First-principles data

CrTaN2 (P-6m2, no. 187) by PBEsol => density of states within about 0.4 eV of the Fermi level 0.591 states/eV per atom, spin polarisation near the Fermi level 48.68 %, largest spin moment on one atom 0.692 μB
Zr3C2N (P6322, no. 182) by r²SCAN+SOC => density of states within about 0.4 eV of the Fermi level 0.282 states/eV per atom
MoAlB (C2/c), Sn substituting for Al, 1 in 10 by r2SCAN => density of states within about 0.4 eV of the Fermi level 0.226 states/eV per atom
Nb2AsP (Imm2, no. 44), Si-for-As substitution, 1 in every 9 substituted by optB88-vdW => density of states within about 0.4 eV of the Fermi level 0.415 states/eV per atom